Computed values

formula; case; theory; remark; result
a free-standing (100) film of 8 cation layers cut from tetragonal (P42/nmc) ZrO2; indexed on a 3.6 × 3.6 × 5.2 Å cell, with 3 × (O replaced by NH) on each face per 37 Å² cell; r²SCAN on r²SCAN+rVV10 geometries; "not checked against measurements; it may have no barrier to the lower form; only metastable"; "surface formation energy (mean of both faces, relative to the crystal and free NH3 and H2O at 0 K) 2.82 J/m²; energy measured from bulk monoclinic (P21/c) and reservoirs of free NH3 and H2O at 0 K 901.6 meV per cation"
a free-standing (001) film of 6 cation layers cut from polar orthorhombic (Pca21) HfO2; polar axis c, with 1 × (Cl⁻ added on the positive face and H⁺ added on the negative face) per 26 Å² cell; r²SCAN on r²SCAN+rVV10 geometries; not checked against measurements; "surface formation energy (mean of both faces, relative to the crystal and free HCl at 0 K) 1.27 J/m²; relative energy (references: bulk monoclinic P21/c and free HCl, 0 K) 408.8 meV per cation; E_rel of the parent crystal (reference: bulk monoclinic P21/c) 61.7 meV per cation"
isolated slab with 8 metal-atom layers built from bulk P21/c Hf0.5Zr0.5O2 in the (011) orientation; layered Hf/Zr ordering, 3 adsorbed H2O per face, 38 Å² surface cell; LDA on r²SCAN+rVV10 geometries; the same calculation in r2SCAN+rVV10 missed its lab check; "surface formation energy (mean of both faces, relative to the crystal and free H2O at 0 K) -0.54 J/m²; ΔE_ads per H2O vs. the bare slab (exothermic if negative) -1.795 eV"